rhombohedral CaPb(CO3)2 (R-3, No. 148); r²SCAN; electrons per atom (filled shells, Pb 6s) 1.9; band centre from the valence band top (filled shells, Pb 6s) -5.37 eV; electrons per atom (filled shells, Pb 6p) 0.8; band centre from the valence band top (filled shells, Pb 6p) -3.88 eV; electrons per atom (filled shells, C 2p) 1.4; band centre from the valence band top (filled shells, C 2p) -6.13 eV
trigonal SrCaAg2Bi2 (P3m1, No. 156); r2SCAN+rVV10; mean Bader charge (Sr) 1.39 e; mean Bader charge (Ca) 1.41 e; mean Bader charge (Ag) -0.43 e; mean Bader charge (Bi) -0.97 e
monoclinic Pb2MnO2Cl2 (C2/m, No. 12); r2SCAN+U+rVV10; sizes of spin moments (with spin-orbit coupling, Mn) 4.04 μB
MoRh2Pt (Amm2); r²SCAN; formation energy -0.3 eV/atom
tetragonal Sc2IrAuC (P4/mmm, No. 123); r²SCAN; absorption of a small sphere in water (400 to 700 nm) 20 μm²/μm³; absorption of a small sphere in water (700 to 1350 nm) 7.0 μm²/μm³
rhombohedral AgZn4Al2 (R-3m, No. 166); r²SCAN; electrons per atom (filled shells, Ag 4d) 9.9; band centre from the Fermi level (filled shells, Ag 4d) -5.36 eV; electrons per atom (filled shells, Zn 3d) 10; band centre from the Fermi level (filled shells, Zn 3d) -7.79 eV; electrons per atom (filled shells, Al 3p) 2.5; band centre from the Fermi level (filled shells, Al 3p) -4.23 eV
monoclinic CsCaCuBr4 (P2_1/m, No. 11); HSE06; calculated least direct gap 4.22 eV; calculated band gap with spin-orbit coupling 4.11 eV
rhombohedral CsTlB2Cl8 (R-3, No. 148); HSE06; calculated least direct gap 5.95 eV; calculated band gap with spin-orbit coupling 5.37 eV; calculated least direct gap with spin-orbit coupling 5.37 eV
orthorhombic Ba4AuN (Cmcm, No. 63); r²SCAN; mean Bader charge (Ba) 0.86 e; mean Bader charge (Au) -1.59 e; mean Bader charge (N) -1.86 e
tetragonal Pd5AgBi2 (I4/mmm, No. 139); r²SCAN; resistivity times mean free path along worst axis 16.7 ×10⁻¹⁶ Ω m²
monoclinic cadmium arsenate (P2_1/c, No. 14); r2SCAN shifted to the HSE06 gap; refractive index at long wavelengths 1.82; electronic permittivity 3.30; refractive index at 589 nm 1.85; birefringence at long wavelengths 0.025; birefringence at 589 nm 0.027; Abbe number 35
tetragonal K2HfBr5Cl (I4mm, No. 107); r2SCAN+rVV10; energy above hull 18 meV/atom; cohesive energy 3.81 eV/atom; density 4.10 g/cm³; formation energy with spin-orbit coupling -1.889 eV/atom
rhombohedral Rb3PbNp3Se8 (R-3m, No. 166); r2SCAN+rVV10; electrons per atom (filled shells, Rb 4p) 6.0; band centre from the valence band top (filled shells, Rb 4p) -11.46 eV; electrons per atom (filled shells, Pb 6s) 1.9; band centre from the valence band top (filled shells, Pb 6s) -7.02 eV; electrons per atom (filled shells, Pb 6p) 1.6; electrons per atom (filled shells, Np 6d) 2.1
Ca2CuScO3Se (P4/nmm); r²SCAN; distance to the next valence band 0.00 eV
tetragonal CaMg30NiO32 (P4/mmm, No. 123); r2SCAN+U; site moments (Ni) 1.68 μB
triclinic C12H12N2O5SZn (P-1, No. 2); r2SCAN+rVV10; energy above hull 204 meV/atom; cohesive energy 4.91 eV/atom; density 1.89 g/cm³
Cs2OsP2 (Ibam); r2SCAN+rVV10; states at the Fermi level 0.57 per eV per atom
rhombohedral Ba2PtCuZn6 (R-3m, No. 166); r²SCAN; electrons per atom (filled shells, Zn 3d) 10; band centre from the Fermi level (filled shells, Zn 3d) -7.47 eV
hexagonal Ho2RhSi3 (P6_3/mmc, No. 194); r²SCAN; permittivity at 633 nm (ε1) 3.3; permittivity at 633 nm (ε2) 23
rhombohedral CaPd4Al3 (R-3m, No. 166); r²SCAN; unscreened plasma energy of free electrons 5.82 eV; least unscreened plasma energy over polarisations 4.95 eV; lowest plasmon 14.43 eV; plasmonic quality −ε1/ε2 at 633 nm 0.75; sunlight absorbed by an opaque piece 30 %; daylight through a 10 nm film 39 %
rhombohedral Zn6O(BO3)3(OH) (R3c, No. 161); r²SCAN; energy above hull 12 meV/atom; cohesive energy 4.85 eV/atom; density 3.98 g/cm³
tetragonal Zr3In2Al (P4/mmm, No. 123); r²SCAN (remark: metallic, and in good metals electrons carry most of the heat); electronic thermal conductivity by Wiedemann Franz at 300 K 38 W/(m K); bulk over shear modulus 1.79; longitudinal sound speed 5.08 km/s; transverse sound speed 2.88 km/s; mean sound speed 3.20 km/s; Debye temperature 345 K; minimum lattice thermal conductivity 0.79 W/(m K)
orthorhombic C2H8B2F6LiNO (Cmcm, No. 63); r2SCAN+rVV10; quadrupole coupling size (B) 0.424 MHz; highest NQR line (B) 0.213 MHz; field gradient Vzz (C) 3.60 ×10²¹ V/m²; field gradient's asymmetry (C) 0.01; field gradient Vzz (O) -13.8 ×10²¹ V/m²; field gradient's asymmetry (O) 0.86
trigonal ScZrTi (P-3m1, No. 164); r²SCAN; permittivity at 633 nm (ε1) -3.3; permittivity at 633 nm (ε2) 26